[DFT (r2SCAN)] GdVO4 (gadolinium orthovanadate) (P4/nbm, No. 125): heat of formation = -3.18 eV per atom
[r2SCAN+rVV10] Ag3Cu (I4/mmm, No. 139): heat of formation = 0.09 eV per atom
[DFT (PBEsol)] BAl4As4Sb (Imm2, No. 44): heat of formation = -0.12 eV per atom
[hybrid DFT (HSE06)] Ba3PtO4 (I4/mmm, No. 139): heat of formation = -2.17 eV per atom
[DFT (PBEsol)] ordered CsCo2Se1.5S0.5 (Amm2, No. 38): heat of formation = -0.56 eV per atom
[optB88-vdW] ZrSn3S7Se (P3m1, No. 156): heat of formation = -0.80 eV per atom
[DFT (r2SCAN)] ZnSnPAs (R3m, No. 160): heat of formation = -0.23 eV per atom
[DFT (LDA)] ordered Ge0.4Sn0.6 (Imma, No. 74) (remark: doubtful: it includes the strain energy of another functional's geometry): heat of formation = 0.05 eV per atom
[DFT (r2SCAN)] CdInGaSe2Te2 (C2): heat of formation = -0.61 eV per atom
[rVV10] TaPt2S2Se4 (P3m1, No. 156): heat of formation = -0.52 eV per atom
[LAK] CoGe2 (cobalt digermanide) (C2/m, No. 12) (remark: doubtful: it includes the strain energy of another functional's geometry): heat of formation = 0.23 eV per atom
[rSCAN] Ti4AlN2S (P-6m2, No. 187): heat of formation = -1.54 eV per atom
[PBEsol+D3] Cs2AgAuCd2Se4 (C2/m, No. 12) (remark: doubtful: it includes the strain energy of another functional's geometry): heat of formation = -0.69 eV per atom
[hybrid DFT (HSE06)] Pd3Se2 (R32) (remark: doubtful: it includes the strain energy of another functional's geometry): heat of formation = -0.40 eV per atom
[SOGGA] CuAl2-type iron hemiboride: heat of formation = -0.41 eV per atom [experimental value: formation enthalpy = -71.13 kJ/mol (298 K)]
[MACE-MPA-0+D3(BJ) (machine-learned potential)] YOBr (R-3m): heat of formation = -3.20 eV per atom
[DFT (PBEsol)] TiRuIrPt (Pmmm, No. 47): heat of formation = -0.65 eV per atom
[PET-OMat-S (machine-learned potential)] IrAuSn4 (P4/mmm, No. 123): heat of formation = -0.22 eV per atom
[hybrid DFT (HSE06)] ScPtAgIn (F-43m, No. 216): heat of formation = -0.76 eV per atom
[DFT (PBEsol)] K5LiO2Po (P4/mmm, No. 123): heat of formation = -1.12 eV per atom
[DFT (r2SCAN)] CsAlTe2 (C2/c, No. 15): heat of formation = -1.02 eV per atom
[WC] Li6YLuSb4 (C2/m, No. 12) (remark: doubtful: it includes the strain energy of another functional's geometry): heat of formation = -0.82 eV per atom
[vdW-DF-C09] Ca3NbVO8 (Cm, No. 8): heat of formation = -3.12 eV per atom
[DFT (r2SCAN)] LaZr2Zn (P4/mmm, No. 123): heat of formation = -0.04 eV per atom